Cd4S2SeTe (Cm), -1% biaxial strain in the (001) plane / r²SCAN / hole effective mass (harmonic mean over directions): 0.333 m0 / strain-induced change in total energy: 1.371 meV/atom / ⟨σ_∥⟩ (tension positive): -0.664 GPa